{"compound": "LaMgH5", "space_group": "Cmcm, orthorhombic", "method": "DFT (r2SCAN)", "n(La 5d) per atom summed over filled states": 2.0, "mean energy of the filled lanthanum 5d states measured from the valence band edge [eV]": -2.80, "n(La 4f) per atom summed over filled states": 0.2, "mean energy of the filled lanthanum 4f states measured from the valence band edge [eV]": -1.24, "n(H 1s) per atom summed over filled states": 1.3, "mean energy of the filled hydrogen 1s states measured from the valence band edge [eV]": -2.69}
{"compound": "LuTiO3Cl", "space_group": "C2/m, monoclinic", "method": "DFT (r2SCAN)", "n(O 2p) per atom summed over filled states": 4.9, "mean energy of the filled oxygen 2p states measured from the valence band edge [eV]": -2.04, "n(Cl 3p) per atom summed over filled states": 5.4, "mean energy of the filled chlorine 3p states measured from the valence band edge [eV]": -1.68}
{"compound": "Hf2ON2", "space_group": "P1, triclinic", "method": "DFT (r2SCAN)", "n(Hf 5d) per atom summed over filled states": 1.9, "mean energy of the filled hafnium 5d states measured from the valence band edge [eV]": -3.42, "n(O 2p) per atom summed over filled states": 5.0, "mean energy of the filled oxygen 2p states measured from the valence band edge [eV]": -4.24, "n(N 2p) per atom summed over filled states": 4.2, "mean energy of the filled nitrogen 2p states measured from the valence band edge [eV]": -2.25}
{"compound": "Pd2Se3", "space_group": "Pbcn, orthorhombic", "method": "DFT (r2SCAN)", "n(Pd 4d) per atom summed over filled states": 8.9, "barycentre of the filled part of the Pd 4d band referenced to the Fermi energy [eV]": -3.59, "n(Se 4p) per atom summed over filled states": 4.3, "barycentre of the filled part of the Se 4p band referenced to the Fermi energy [eV]": -3.73}
{"compound": "Na6FeF8", "space_group": "Immm, orthorhombic", "method": "r2SCAN+U", "n(Fe 3d) per atom summed over filled states": 6.2, "mean energy of the filled iron 3d states measured from the valence band edge [eV]": -3.39, "n(F 2p) per atom summed over filled states": 5.8, "mean energy of the filled fluorine 2p states measured from the valence band edge [eV]": -4.81}
{"compound": "C4H8AgNO3S2", "space_group": "P2_1/c, monoclinic", "method": "r2SCAN+rVV10", "n(N 2p) per atom summed over filled states": 1.8, "mean energy of the filled nitrogen 2p states measured from the valence band edge [eV]": -8.64, "n(H 1s) per atom summed over filled states": 0.7, "mean energy of the filled hydrogen 1s states measured from the valence band edge [eV]": -6.23, "n(S 3p) per atom summed over filled states": 3.9, "mean energy of the filled sulfur 3p states measured from the valence band edge [eV]": -3.90}
{"compound": "La3IrAu", "space_group": "Cmcm", "method": "DFT (r2SCAN)", "n(La 5d) per atom summed over filled states": 2.1, "barycentre of the filled part of the La 5d band referenced to the Fermi energy [eV]": -2.18, "n(La 4f) per atom summed over filled states": 0.2, "barycentre of the filled part of the La 4f band referenced to the Fermi energy [eV]": -2.22, "n(Ir 5d) per atom summed over filled states": 7.9, "barycentre of the filled part of the Ir 5d band referenced to the Fermi energy [eV]": -2.99}
{"compound": "BaMg2ZnGe", "space_group": "I4mm", "method": "DFT (r2SCAN)", "n(Ge 4p) per atom summed over filled states": 4.3, "barycentre of the filled part of the Ge 4p band referenced to the Fermi energy [eV]": -1.89}
{"compound": "La2AgAlTe5", "space_group": "Cmc2_1, orthorhombic", "method": "r2SCAN+rVV10", "n(Ag 4d) per atom summed over filled states": 9.9, "mean energy of the filled silver 4d states measured from the valence band edge [eV]": -3.66, "n(La 5d) per atom summed over filled states": 1.9, "n(La 4f) per atom summed over filled states": 0.2, "mean energy of the filled lanthanum 4f states measured from the valence band edge [eV]": -1.38, "n(Al 3p) per atom summed over filled states": 1.9}
{"compound": "AgOs2O2Br6", "space_group": "Cm, monoclinic", "method": "r2SCAN+rVV10", "n(Br 4p) per atom summed over filled states": 5.2, "barycentre of the filled part of the Br 4p band referenced to the Fermi energy [eV]": -2.91}
{"compound": "Sr4CeTh3P8", "space_group": "R-3m, rhombohedral", "method": "r2SCAN+rVV10", "n(Ce 5d) per atom summed over filled states": 2.2, "n(Ce 4f) per atom summed over filled states": 1.0, "mean energy of the filled cerium 4f states measured from the valence band edge [eV]": -0.55, "n(Th 6d) per atom summed over filled states": 2.5, "n(Th 5f) per atom summed over filled states": 0.5, "mean energy of the filled thorium 5f states measured from the valence band edge [eV]": -0.82}
{"compound": "VMo2Pd8", "space_group": "C2/m", "method": "DFT (r2SCAN)", "n(V 3d) per atom summed over filled states": 3.7, "barycentre of the filled part of the V 3d band referenced to the Fermi energy [eV]": -1.85, "n(Mo 4d) per atom summed over filled states": 5.1, "barycentre of the filled part of the Mo 4d band referenced to the Fermi energy [eV]": -2.57, "n(Pd 4d) per atom summed over filled states": 9.2, "barycentre of the filled part of the Pd 4d band referenced to the Fermi energy [eV]": -3.19}
{"compound": "SrRh3BAs", "space_group": "Cmcm, orthorhombic", "method": "DFT (r2SCAN)", "n(Rh 4d) per atom summed over filled states": 8.4, "barycentre of the filled part of the Rh 4d band referenced to the Fermi energy [eV]": -2.65, "n(B 2p) per atom summed over filled states": 2.3, "barycentre of the filled part of the B 2p band referenced to the Fermi energy [eV]": -4.53, "n(As 4s) per atom summed over filled states": 1.6, "barycentre of the filled part of the As 4s band referenced to the Fermi energy [eV]": -12.11}
{"compound": "CaV2TeO8", "space_group": "C2/m, monoclinic", "method": "DFT (r2SCAN)", "n(V 3d) per atom summed over filled states": 3.0, "mean energy of the filled vanadium 3d states measured from the valence band edge [eV]": -4.16, "n(Te 5s) per atom summed over filled states": 1.6, "mean energy of the filled tellurium 5s states measured from the valence band edge [eV]": -8.41, "n(Te 5p) per atom summed over filled states": 1.5, "mean energy of the filled tellurium 5p states measured from the valence band edge [eV]": -6.18}
{"compound": "AgPdZr2F11", "space_group": "C2/m, monoclinic", "method": "DFT (r2SCAN)", "n(Ag 4d) per atom summed over filled states": 9.9, "mean energy of the filled silver 4d states measured from the valence band edge [eV]": -0.75, "n(Pd 4d) per atom summed over filled states": 8.2, "mean energy of the filled palladium 4d states measured from the valence band edge [eV]": -2.41, "n(Zr 4d) per atom summed over filled states": 1.5, "mean energy of the filled zirconium 4d states measured from the valence band edge [eV]": -5.76}
{"compound": "Tl2BaThI8", "space_group": "P2/m, monoclinic", "method": "r2SCAN+rVV10", "n(Tl 6s) per atom summed over filled states": 2.0, "mean energy of the filled thallium 6s states measured from the valence band edge [eV]": -3.90, "n(Tl 6p) per atom summed over filled states": 1.0, "n(Ba 5p) per atom summed over filled states": 6.0, "mean energy of the filled barium 5p states measured from the valence band edge [eV]": -12.77, "n(Th 6d) per atom summed over filled states": 2.3}